Computed values

Compound	Space group	Case	Method	Remark	Result
AgCu₂AsTe₃S	Cm	-	DFT (r2SCAN)	-	density ρ 5.865 g/cm³; avg. NN distance rNN 2.419 Å; cell length a 8.504 Å; b-axis lattice constant 8.495 Å; cell length c 7.019 Å; angle between the a and c axes of the conventional cell 126.0 degrees
WPo3Se8	R-3m	-	rMS-RPBEl	doubtful: the average over energy may be far from the value at the Fermi level itself, and can even change the other way	density of states within about 0.4 eV of the Fermi energy 0.362 states/eV per atom
C₄H₁₂I₄N₂	P1̄	at 1.5 GPa	DFT (r2SCAN)	-	lowest zone-center optical phonon frequency (negative if imaginary) 43.74 cm-1
MnAl₂Si	P6₃/mmc	-	MACE-MPA-0 (machine-learned potential)	without LO-TO splitting	highest-frequency Γ mode without LO–TO splitting 367 cm-1
AgIn2Bi	R3m	-	DFT-PBEsol	-	atomic volume 26 Å^3/atom
In3AlP3As	Cm	+2.4% biaxial strain in the (010) plane	HSE06@PBE	-	computed band gap 1.2 eV
Sb₂B₃N₃P₂	R3m	-	vdW-DF-C09	doubtful: it includes the strain energy of another functional's geometry	formation energy 0.0 eV/atom
rh-indium oxide	-	+2.25% shear strain between [0001] and [1-100]	DFT (r2SCAN)	-	E_strained − E_unstrained 1.392 meV/atom; τ_shear 1.477 GPa
WMo₂CrC₄	Imm2	Imm2 order with 67% unlike pairs	MACE-MPA-0 (machine-learned potential)	-	formation energy 0.0 eV/atom
LiNbRhGa	F4̄3m	-	MACE-MPA-0 (machine-learned potential)	-	atomic volume 14 Å^3/atom
K2NiF4-type Sr₂FeO₄	-	spins up-down-up-down	DFT-PBEsol	doubtful	energy relative to the FM-initialized state 244.2 meV per Fe atom
ordered W₀.₅Mo₀.₅S₀.₅Se₁.₅	Pm	+1.6% uniaxial strain along [010], other dimensions held	MACE-MPA-0+D3(BJ) (machine-learned potential)	-	E_strained − E_unstrained 3.233 meV/atom; σ_uniaxial (tensile > 0) 3.175 GPa
Sr₂ScAuO₆	Fm3̄m	-	DFT-PBEsol	-	formation energy -2.2 eV/atom
Ta₄RhSn	I422	-	PBEsol+DMFT	-	maximum long-time d-shell magnetic moment in the paramagnetic phase 0.014 Bohr magnetons; largest equal-time local magnetic moment of any d shell 1.254 Bohr magnetons; quasiparticle mass enhancement 1.011
Na₄GaBr₅	C2/m	-	DFT (LDA)	-	computed smallest valence-to-conduction band gap at the same k-point 3.536 eV
Ti₃VCrN₅	R3m	+1% biaxial strain in the (0001) plane	PET-OMat-S (machine-learned potential)	-	atomic volume 9 Å^3/atom
PtCuGaIn	F4̄3m	-	WC	-	density of states within about 0.2 eV of the Fermi energy 0.262 states/eV per atom; average Fermi velocity 10.09 10⁵ m/s
InAl₅P₆	C222	-2.25% biaxial strain in the (001) plane, other dimensions held	GFN1-xTB (tight binding)	-	E_strained − E_unstrained 11.50 meV/atom; average in-plane stress (σxx + σyy)/2 (tensile > 0) -3.859 GPa
Au2In2S3Te	C2	-	DFT-PBEsol	doubtful	computed smallest valence-to-conduction band gap at the same k-point 0.829 eV
LaSm3N4	Pm-3m	-	hybrid DFT (HSE06)	-	net magnetic moment μ 1.9 μB/atom
Mg₃Pb₃Cu₄In₄	Cm	Cm order with 88% unlike pairs	DFT (r2SCAN)	doubtful: it includes the strain energy of another functional's geometry	total energy with respect to the C2/m configuration with 100% unlike-atom pairs 4.701 meV/atom
Hf₃Zr₃PtNi	R3	-	DFT (r2SCAN)	-	formation energy -0.3 eV/atom
Sr₂CuAuO₄	C2/m	-	DFT-PBEsol	-	bulk modulus B 93 GPa
ScIn2Al2N5	R3m	-	PET-OMat-S (machine-learned potential)	-	lowest zone-center optical phonon frequency (negative if imaginary) 59.46 cm-1
HfTiPd6	P4/mmm	-	HSE03	doubtful: the average over energy may be far from the value at the Fermi level itself, and can even change the other way	density of states within about 0.4 eV of the Fermi energy 0.474 states/eV per atom
ordered W₀.₅Mo₀.₅Co₄Al	P3m1	-	hybrid DFT (HSE06)	-	computed band gap 0.0 eV
AgBC₄PN₃	R3m	-2.4% uniaxial strain along [11-20]	DFT (r2SCAN)	-	E_strained − E_unstrained 0.472 meV/atom; σ_uniaxial (tensile > 0) -0.217 GPa
C₆H₅IN₂	P1̄	-	PET-MAD-S 1.6+D3(BJ) (machine-learned potential)	-	formation energy 0.0 eV/atom
Nb5Te2	I4/mmm	-1% biaxial strain in the (001) plane	r2SCAN+D3(BJ)	-	perpendicular strain ε⊥ along the (001) normal 0.811 %
TaMo₂Pt₂Al₄	C222	at 4 GPa	hybrid DFT (HSE06)	-	computed band gap 0.0 eV
Cd2HgSSe2	Cmc21	-	hybrid DFT (HSE06)	-	computed band gap 1.2 eV
TlAlO₂	Ima2	-	hybrid DFT (HSE06)	-	formation energy -2.2 eV/atom